DFT results

Q: What does r2SCAN give for ordered CdS0.2Te0.8 in #44?
A: The ρ_calc is 5.554 g/cm3, the average distance from each atom to its closest neighbor is 2.722 angstrom, the lattice constant a is 4.542 angstrom, the unit cell dimension b is 22.77 angstrom, the lattice parameter c is 6.388 angstrom and the Cd-site bond length averaged over the 4 nearest neighbours is 2.783 angstrom.